GaB2P3 (space group P3m1), neutral P vacancy (site 5 of 6), 48-atom cell, from the pure elements
functional: GGA-PBEsol
E_form: 2.88 eV

MoRuRhCo (space group Pm), neutral antisite Co on the Mo sublattice (site 1 of 2), 32 atoms per supercell, pure elements as reference
functional: PET-OMat-S (machine-learned potential)
E_form: 1.30 eV

TiSnSSe3 (space group P3m1), neutral Sn vacancy (next to 6 Se), 36-atom cell, from the pure elements
functional: rVV10
E_form: 3.40 eV

Co3Ga3Ge (space group R-3m), neutral antisite Co on the Ge sublattice, 28 atoms per supercell, pure elements as reference
functional: r2SCAN+rVV10
E_form: 0.13 eV